Computed values

PtPdAu2 (P2/m, monoclinic) by PBE (remark: doubtful: it includes the strain energy of another functional's geometry) → energy of formation 0.03 eV/atom
PdPt3Ge2Si2 (Pm, monoclinic), -1.2% biaxial strain in the (001) plane by LDA → density of states within about 0.2 eV of the Fermi level 0.276 states/eV per atom
TiBiSc2O6 (R32, rhombohedral), on the lattice of TiYSc2O6 by SCAN → net moment 0.10 μB/atom
Cd2SSe (P-6m2), -1.2% biaxial strain in the (0001) plane by PBEsol+D3(BJ) → lowest optical phonon at the zone centre (negative if imaginary) 75.04 cm⁻¹
Co2HfGa2 (I4/mmm, tetragonal) by MACE-MPA-0 (machine-learned potential) → bulk modulus 156 GPa
ZrTiSe4 (P-3m1, trigonal) by PBE+D3(BJ) → density 5.646 g/cm³, mean distance to the nearest neighbour 2.616 Å, lattice constant a 3.614 Å, lattice constant c 11.83 Å, mean distance from the Se site to its 3 nearest neighbours 2.616 Å
marcasite FeS2 (Pnnm, orthorhombic), +3% biaxial strain in the (001) plane, other dimensions held by LDA → mean electron mass 1.44 m_e
CdMg2SeTe2 (P3m1, trigonal) by PBEsol → energy of formation -0.78 eV/atom